r2SCAN run on zinc-blende InP (F-43m), Bi on In's site, charge +2, atom: P with 1 Bi at 2.62 Å and 3 In at 2.62 Å, 2.6 Å from the defect finished: ground-state Bader charge of P = -0.70 e